According to DD-r²SCANH, zabuyelite (lithium carbonate) [C2/c, no. 15] has a lowest direct band-to-band transition energy minus band gap in DD-r2SCANH of 0.13 eV.
At the rev-vdW-DF2 level, ZnAl2 [P-3m1, no. 164] shows a ρ of 4.14 g/cm³, an E_compound − E_competing phases of 12 meV per atom and a density of states at the Fermi energy of 0.35 per eV per atom.
According to r2SCAN, Y3SbO7 [Cmcm, no. 63] has a mean atomic volume of 13 A^3/atom.
According to r2SCAN, TlLaSe2 [R-3m] has a mean atomic volume of 32 A^3/atom.
At the r2SCAN level, Sr3MoO6 [Cmc21, no. 36] shows an E_form of -2.8 eV/atom.
At the r²SCAN, for the best-conducting or the mean polarisation level, Ti2Nb5Mo4 [C2/m, no. 12] (remark: above a zero of ε1 at 3.24 eV that is too damped to count) shows a lowest plasmon energy ħω_p (highest-conductivity or averaged polarization) of 10.96 eV.
At the r2SCAN level, LaAuTl2 [I4/mmm, no. 139] shows a net spin moment of 0.0 Bohr magnetons per atom.
According to r2SCAN, Ti2Co12P7 [P-6, no. 174] has a mean atomic volume of 11 A^3/atom.
At the phonons alone in r²SCAN, at 300 K level, β1-trinickel silicide shows a r2SCAN electron mean free path at 300 K of 9.5 nm.
At the Boltzmann equation in the hybrid HSE06, with N's mass set to 28 level, orthorhombic ZnSnN2 [Pna21] (temperature: 300, mass of: N, mass: 28.0) shows a relative coherence contribution to the lattice thermal conductivity at 300 K (BTE, HSE06, mass of one element modified) of 0.76 %, a four-phonon scattering fraction for heat-carrying phonons at 300 K (BTE, HSE06, one element's mass changed) of 5.0 %, a median mean free path for heat conduction at 300 K from the phonon Boltzmann equation with HSE06 and a modified mass for one element of 399.0 nm, a HSE06 phonon BTE thermal conductivity in the a direction at 300 K with a modified mass for one atomic species of 37.68 W/m·K, a κL along b at 300 K (BTE, HSE06, one element's mass modified) of 36.04 W/m·K and a c-axis κL at 300 K (HSE06, phonon BTE, one element's mass modified) of 37.81 W/m·K.
At the r²SCANh level, SiTeS [C2/m, no. 12] shows a mean atomic volume of 33 A^3/atom.
At the r²SCAN+U level, Cs4ZnP2 [R-3m, no. 166] shows a net spin moment of 0.0 Bohr magnetons per atom.
At the r2SCAN level, Zr4InC2 [Cmcm] shows a net spin moment of 0.0 Bohr magnetons per atom.
At the r2SCAN level, tetragonal TlInTe2 [I4/mcm] shows an optical dielectric constant of 11.22.
At the HSE06 level, Sr3InSbO7 [I4mm, no. 107] shows a mean atomic volume of 15 A^3/atom.
At the r²SCAN+rVV10 level, Ca2SeBr2 [P-3m1, no. 164] shows a κph,a (300 K, r2SCAN BTE) of 5.35 W/m·K, a lattice contribution to the thermal conductivity along b at 300 K (Boltzmann transport, r2SCAN meta-GGA) of 5.35 W/m·K, a κph ∥ c (300 K, BTE, r2SCAN) of 1.00 W/m·K, a phonon mean free path at which the normalized cumulative κL reaches 0.5 (BTE with r2SCAN, T = 300 K) of 31.5 nm, a lattice contribution to the thermal conductivity at 300 K (directional average, single isotope per element, r2SCAN + BTE) of 3.97 W/m·K and a four-phonon scattering fraction for heat-carrying modes at 300 K from the Boltzmann transport equation with r2SCAN of 8.6 %.